Computed values

formula, symmetry, theory, result
Fe2NiPt2Cu intermetallic, No. 43, r²SCAN, density 13.33 g/cm^3; ΔE vs. competing phases 49 meV atom⁻¹; cohesive energy E_c 5.09 eV per atom; N(E_F) 0.56 per eV per atom
Cu16CdGa15Se16S15I, No. 1, r²SCANh, density 5.10 g/cm^3; ΔE vs. competing phases 25 meV atom⁻¹
Ba4Nd2Cu5TaO14, No. 127, r²SCAN, density 7.03 g/cm^3; ΔE vs. competing phases -8 meV atom⁻¹; N(E_F) 0.10 per eV per atom
Hg2In8SnSe3S13, No. 160, r²SCAN+rVV10, density 5.41 g/cm^3; cohesive energy E_c 3.41 eV per atom
Pb8Bi9Te9, Imm2, r²SCAN+rVV10, density 8.70 g/cm^3; ΔE vs. competing phases 35 meV atom⁻¹; cohesive energy E_c 2.99 eV per atom; N(E_F) 0.17 per eV per atom
NiAgAl intermetallic, No. 99, r²SCAN, density 7.86 g/cm^3; ΔE vs. competing phases 68 meV atom⁻¹; cohesive energy E_c 4.09 eV per atom; N(E_F) 0.36 per eV per atom
Zr4As2O13, No. 5, r²SCAN, density 4.09 g/cm^3; cohesive energy E_c 6.15 eV per atom
lanthanum niobium nitride (LaNb2N4), No. 63, r²SCAN, density 7.23 g/cm^3; ΔE vs. competing phases -12 meV atom⁻¹; cohesive energy E_c 6.50 eV per atom; N(E_F) 0.19 per eV per atom